{"compound": "ordered Ge0.5Si0.5", "space_group": "#166", "method": "DFT-HSE06", "net spin moment [μ_B/atom]": 0.00}
{"compound": "B4 Ti1 W3", "space_group": "#25", "system": "spin-orbit: if heavy", "method": "the Boltzmann equation for a metal (r2SCAN, scaled by Ziman's formula, with PBEsol's spin-orbit correction)", "phonon contribution to the resistivity at 77 K from Ziman's formula with the r2SCAN functional and any spin-orbit coupling (SOC) correction [uOhm cm]": 1.81}
{"compound": "Br6 Ge1 Rb2", "space_group": "#225", "method": "r2SCAN+rVV10", "heat of formation [eV/atom]": -1.26}
{"compound": "F3 Mg1 O3 Sn1 V1", "space_group": "#14", "method": "DFT-r2SCAN", "heat of formation [eV/atom]": -2.87}
{"compound": "Be1 Mg19 Se20", "space_group": "#156", "system": "gap: G0W0, wavelength: 589, thickness: 500", "method": "r2SCAN with independent particles and G0W0's gap, at 589 nm", "real part of the refractive index at 589 nm (provided the direct gap exceeds the photon energy)": 2.39, "optical birefringence at λ = 589 nm (provided ħω is below the direct bandgap)": 0.016}
{"compound": "Ti2SiC MAX phase", "system": "(10-13) facet", "method": "DFT-r2SCAN", "WF [eV]": 4.19}
{"compound": "Bi1 Cs2 Sb1", "space_group": "#19", "method": "r2SCAN+rVV10", "rigidity modulus [GPa]": 5, "E [GPa]": 14}
{"compound": "Cs2 Te3 Ti1", "space_group": "#63", "system": "(112) facet", "method": "r2SCAN+rVV10", "E_surf [J/m2]": 0.31}